The 193Ir Mössbauer resonance in Ta6Mo3Ir (P21/m) was studied in r²SCAN, where its quadrupolar splitting for Ir equals -1.55 mm/s, its Ir-site V_zz equals -10.0 ×10²¹ V/m² and its EFG asymmetry (Ir) equals 0.09.